compound; symmetry; theory; result
cubic BaZrO₃(100) with a defect chalcopyrite ZnIn₂Se₄(100) overlayer; -; r2SCAN+rVV10; "work of separation 0.300 J/m²; shortest distance across 3.00 Å; interface dipole 0.994 eV"
CaBe₂As₂; No. 164; r2SCAN; bulk modulus 75 GPa
tetragonal Sr₂ZnN₂(001) on top of cubic ScNiSb(100); -; r2SCAN+rVV10 with HSE06 band edges; "valence offset (film less substrate) -0.457 eV; conduction offset (film less substrate) 0.804 eV"
cubic CdS(110) with a cubic PbF₂(110) overlayer; -; r2SCAN+rVV10; "work of separation 0.682 J/m²; shortest distance across 2.23 Å; interface dipole -1.11 eV"